Calculated properties

Formula  Space group  Case  Method  Remark  Result  expt.
Li2MgZnBi2  P-4m2  -  r2SCAN  -  frequency of the lowest Γ-point optical mode (negative values denote imaginary frequencies) 45.21 cm-1  -
rhombohedral CrLiSe$_{2}$  No. 160  -  PET-OMat-S (machine-learned potential)  -  G$_{Hill}$ 12.77 GPa; VRH-averaged elastic modulus E 35.20 GPa; single-crystal elastic constant C11 95.12 GPa; single-crystal elastic constant C12 30.47 GPa; single-crystal elastic constant C13 22.57 GPa; single-crystal elastic constant C33 93.36 GPa  -
orthorhombic Mg$_{3}$PbSe$_{2}$Te$_{2}$  No. 38  -  r2SCAN  -  frequency of the lowest Γ-point optical mode (negative values denote imaginary frequencies) 28.49 cm-1; mean electronic dielectric constant ε$_{∞}$ 6.160; direction-averaged n(0) 2.482  -
alpha-SSn  No. 62  +2% uniaxial strain along [001], other dimensions held  HISS  -  theoretical band gap 1.65 eV  unstrained SSn (Pnma): band gap 1.08 eV (300 K, optical absorption)
cubic Fe$_{3}$Mn  No. 221  -  PET-OMat-S (machine-learned potential)  -  frequency of the lowest Γ-point optical mode (negative values denote imaginary frequencies) 185.5 cm-1  -
monoclinic Ga$_{5}$P$_{4}$Sb  No. 8  -  GW (G0W0 from r2SCAN)  -  theoretical band gap 1.61 eV  -
Cd2Al  P-62m  on the lattice of Ag2Al  HSE06  doubtful: differences from other cells or methods may come from unequal k-meshes, smearings or other settings  near-Fermi-level density of states (DOS, window half-width ≈ 0.2 eV) 0.305 states/eV per atom  -
orthorhombic Nb$_{3}$Ta$_{2}$W  No. 65  -  PET-OMAD-S (machine-learned potential)  -  atomic volume 17.2 Å3/atom  -
hexagonal B$_{4}$VZr  No. 191  2 + 2 superlattice  PBEsol+SOC  -  theoretical band gap 0.00 eV  -
orthorhombic GaH$_{2}$K  No. 63  -  SG4  doubtful  static dielectric constant 10.3  -
Mg2Sc2MoWO8  C2/m  -0.75% uniaxial strain along [010]  HSE06  not the ground state  atomic volume 11.6 Å3/atom  -
cubic InW$_{3}$  No. 223  -  LDA  -  near-Fermi-level density of states (DOS, window half-width ≈ 0.2 eV) 0.426 states/eV per atom  -
TlGaCl3F3  P1  -  BLYP  -  ΔE$_{f}$ -1.50 eV per atom  -
triclinic TaRbOIBr3  P1  -  DD-RSH-CAM  -  theoretical band gap 3.09 eV  -
rhombohedral BiFeO$_{3}$  No. 161  -1% uniaxial strain along [0001]  r2SCAN  -  theoretical lowest direct band-gap energy E$_{dir}$ 1.933 eV  -
trigonal C$_{4}$Si$_{2}$VW  No. 156  on the lattice of NbWSi2C4  LDA  -  near-Fermi-level density of states (DOS, window half-width ≈ 0.2 eV) 0.353 states/eV per atom  -
tetragonal AgCdNaS$_{4}$Sn  No. 82  -  r2SCAN  -  static dielectric constant 8.2  -
monoclinic AsCd$_{2}$P$_{2}$SbSn$_{2}$  No. 5  -  HSE06  -  theoretical band gap 0.59 eV  -
B2NP  I-42d  +1% uniaxial strain along [100]  PBEsol  -  strain energy 1.130 meV/atom; axial stress under uniaxial loading (tensile positive) 4.454 GPa  -
tetragonal LuNbO$_{8}$Zr$_{2}$  No. 82  -  SevenNet-0+D3(BJ) (machine-learned potential)  -  single-crystal elastic constant C11 311.6 GPa; single-crystal elastic constant C12 103.0 GPa; single-crystal elastic constant C13 84.98 GPa; single-crystal elastic constant C33 282.3 GPa; single-crystal elastic constant C44 29.43 GPa  -
GaScIn2N4  Cm  -  r2SCAN  -  average distance from the Ga site to its 6 nearest neighbors 2.201 Å  -
monoclinic Cl$_{4}$ORbV  No. 5  -  PBEsol  doubtful  cell length b 4.762 Å  -
Ca2PbCl6  C2/m  on the lattice of Ca2PbBr6  r2SCAN+rVV10  -  frequency of the lowest Γ-point optical mode (negative values denote imaginary frequencies) 11.74 cm-1  -
triclinic In2AlGaTe6  P1, #1  -  r2SCAN  without LO-TO splitting  highest-frequency Γ mode without LO–TO splitting 330 cm-1  -